Calculations on Co4Sn5 in P-3m1 with r2SCAN meta-GGA yield a ΔHf of 0.07 eV atom⁻¹.